Calculated properties

DFT-r2SCAN run on rock-salt MgO, pair made of substitutional Li on the Mg site and the H interstitial, charge 0, atom: Mg with 1 H at 1.99 Å and 6 O at 1.99 to 2.24 Å, 2.0 Å from the defect finished: net Bader charge on Mg in the ground state = 1.66 e, Mg Bader charge variation ΔQ with respect to the perfect lattice = -0.01 e
DFT-r2SCAN run on Nb₄N₃ in I4/mmm, no. 139, substitutional Mg on the Nb site, lowest-energy inequivalent site finished: Mg Bader charge = 1.70 e, local magnetic moment on Mg = 0 Bohr magnetons, V_rel = -1.0 Å3, shortest Mg-N interatomic distance = 2.16 Å